Calculated properties

dissociation of SiH₂OC(CF₃)(CHC(CF₃)(O))* into hfac* and SiH₂* on the Ir(211) surface, hfac: hexafluoroacetylacetonate; optB88-vdW//rev-vdW-DF2 (remark: not checked against measurements; a pose with a barely broken bond is lower); reaction energy E_rxn, non-interacting separate adsorbates 0.01 eV
bare Cu(111) surface, O atom (bonded to C; O-C 1.17 Å; one of 2 alike) of intact adsorbed tricarbonyl(1,3-cyclohexadiene)ruthenium, adsorbed at a surface density of 1.14 × 10¹⁴ per cm²; r2SCAN ΔSCF on r2SCAN+rVV10 geometries (remark: not checked against measurements; at best metastable, as a reacted form is lower); core-level O 1s binding-energy shift (relative to O bonded to C in gaseous Ru(chd)(CO)3, after adding the adsorbate-free surface's work function) -2.56 eV; initial-state part of the O 1s shift (relative to O bonded to C in gaseous Ru(chd)(CO)3, after adding the adsorbate-free surface's work function) 0.42 eV; final-state (screening) part of the O 1s shift (relative to O bonded to C in gaseous Ru(chd)(CO)3, after adding the adsorbate-free surface's work function) -2.98 eV
alpha-aluminium oxide (R-3c), complex formed by lanthanum on the aluminum site and a vacancy on the oxygen sublattice (La_{Al}–V_{O}), charge 0, atom: Al with 5 O at 1.83 to 2.03 Å, 1.9 Å from the defect; r2SCAN meta-GGA (remark: the vacancy's electrons may be shared out unevenly); ground-state Bader charge of Al 1.54 e; Al Bader charge variation ΔQ with respect to the perfect lattice -0.97 e
H₂ on Si-terminated tetragonal MoSi₂(112) in the presence of preadsorbed oxygen (14.5 × 10¹⁴ atoms/cm²), 1.24 nm² of surface per periodic cell; rev-vdW-DF2 (remark: the surface itself rearranges; the layer has a lower arrangement that the search missed; may include a further rebuilding of the surface); hydrogen–hydrogen bond length in the adsorbate 0.75 angstrom
amorphous Si₃N₄ with NH₂ and NH surface densities of 4.3 and 4.3 nm⁻², etch step (*N)SiF3 + HF(g) + H2O(g) → *NH + H2O(g) + SiF4(g) (HF breaking the last Si-N back bond, with H2O as the proton's relay; once the site has reacted with 2 HF; the site also has a dative bond to *NH2), target Si starting with three Si–F bonds (1.61, 1.61, 1.63 Å) and two Si–N bonds (1.72, 2.15 Å), 1.72 Å bond severed, in-plane cell area 1.16 nm²; r2SCAN+rVV10 (remark: not checked against measurements; one patch of a glass that a learned potential made; one site of one small amorphous model; the surface is metastable, as it has a lower form); co-adsorption energy of the two reactant molecules (negative if bound) -1.17 eV
the gas-phase dissociation TaCl4(dmae)⁺ → TaCl4⁺ + dmae, dmae: 2-dimethylaminoethoxo; ωB97M-V//ωB97X-D3(BJ) (remark: not checked against measurements); reaction energy for dissociation at 0 K 2.79 eV
Nb₃AsTe₃ (P6₃/m), r2SCAN-relaxed structure; r2SCAN + Boltzmann transport with a constant relaxation time (remark: this method missed its lab check on Hall coefficients for a constant mean free path; so anisotropic that a polycrystal's value can lie far from the mean); ordinary Hall coefficient for B ∥ a and ωcτ ≪ 1 at 295 K (RH < 0 for electrons) -23.9 ×10⁻¹⁰ m³/C; ordinary part of the weak-field Hall coefficient at 295 K for H//c (RH < 0 if electron-like) -26.4 ×10⁻¹⁰ m³/C; ordinary ⟨RH⟩ (295 K, B → 0, orientation average) -24.7 ×10⁻¹⁰ m³/C
Rh6 cluster on W(110), unreacted with the surface; RPBE (remark: the same calculation in r2SCAN+rVV10 missed its lab check); energy of the heaped or upright form less the flat-lying form 3.19 eV